Calculations on a Bi atom occupying a Ni lattice site in L12 Ni$_{3}$Si (site fraction 1/24) with MS-PBEl (remark: doubtful: it includes the strain energy of another functional's geometry) yield a substitutional energy of 4.67 eV. With optB88-vdW, we obtain for a S atom occupying a Se lattice site (site 3 of 7) in ordered NbWSe$_{3.5}$Te$_{0.5}$ in P1, no. 1 (site fraction 1/14) (remark: doubtful: it includes the strain energy of another functional's geometry) a substitutional energy of -0.63 eV. Calculations on a Sn atom occupying a vanadium lattice site in AgNi$_{2}$VS$_{4}$ in P$\bar{4}$2m, no. 111 (site fraction 1/4) with MACE-MPA-0 (machine-learned potential) yield a substitutional energy of 3.20 eV. With DFT (PBEsol), we obtain for a Zr atom occupying a Ga lattice site in β-CoGa (site fraction 1/16) a substitutional energy of -0.31 eV. With rVV10, we obtain for an In atom occupying a Sn lattice site (next to 3 S and 3 Se) in ordered HfSnS$_{2.5}$Se$_{1.5}$ in P3m1, no. 156 (site fraction 1/6) a substitutional energy of 0.33 eV. With mBEEF, we obtain for a Mo atom occupying a Hf lattice site in MgHfBi in I4/mmm, no. 139 (site fraction 1/10) (remark: doubtful: it includes the strain energy of another functional's geometry) a substitutional energy of 1.23 eV. Calculations on a Cu atom occupying a Ni lattice site in FeNiAs in P$\bar{6}$2m, no. 189 (site fraction 1/9) with hybrid DFT (HSE06) (remark: not the ground state; doubtful: it includes the strain energy of another functional's geometry) yield a substitutional energy of 1.20 eV. Calculations on a Li atom occupying a Na lattice site (site 2 of 3) in Na$_{2}$PdO$_{3}$ in C2/m, no. 12 (site fraction 1/12) with hybrid DFT (HSE06) (remark: doubtful: it includes the strain energy of another functional's geometry) yield a substitutional energy of -0.96 eV. Calculations on a Rb atom occupying a Ba lattice site in BaSr$_{2}$SnN in P2/m, no. 10 (site fraction 1/6) with DFT (PBEsol) yield a substitutional energy of 2.09 eV. With DFT (r2SCAN), we obtain for a Ru atom occupying a Cu lattice site (site 2 of 2) in Cu$_{3}$AsSe$_{4}$ in I$\bar{4}$2m, no. 121 (site fraction 1/12) a substitutional energy of 0.87 eV. With DFT (PBEsol), we obtain for a Sb atom occupying a Ga lattice site in rock-salt GaN in Fm$\bar{3}$m, no. 225 (site fraction 1/27) a substitutional energy of 2.51 eV. With DFT (PBEsol), we obtain for Zn substituting for Ge in LaRh6Ge3As in P-6m2 (1 in 9) (remark: doubtful) a substitutional energy of 1.14 eV. Calculations on a Mg atom occupying an Al lattice site (11-fold site) in Cu$_{2}$Al$_{3}$ in P$\bar{3}$m1, no. 164 (site fraction 1/18) with DFT (r2SCAN) yield a substitutional energy of 0.03 eV. With PET-OMat-S (machine-learned potential), we obtain for an As atom occupying a Sb lattice site (site 1 of 4) in ordered In$_{0.6}$Ga$_{0.4}$P$_{0.2}$Sb$_{0.8}$ in Imm2, no. 44 (site fraction 1/12) a substitutional energy of -0.22 eV. Calculations on a W atom occupying a Mg lattice site in bridgmanite (MgSiO$_{3}$) in Pnma, no. 62 (site fraction 1/8) with DFT (r2SCAN) yield a substitutional energy of 8.15 eV. With DFT (PBEsol), we obtain for Sb substituting for Bi in LaCu2BiO2Se2 in P4mm (1 in 4) a substitutional energy of 0.16 eV.